First-principles data

Compound; Symmetry; System; Functional; Result
Hf₂ZrTi₃N₆; C2/m; P = 6 GPa; r2SCAN+rVV10; computed band gap 0.0 eV
Zr₂CN; P3m1; using the Ti₂CN cell parameters; PBEsol; "resistivity from phonons at 300 K (in the basal plane) 7.642 μΩ cm; resistivity from phonons at 300 K (along c) 9.796 μΩ cm; electron-phonon coupling constant λ 0.417; electrons' mean free path at 300 K 13.84 nm"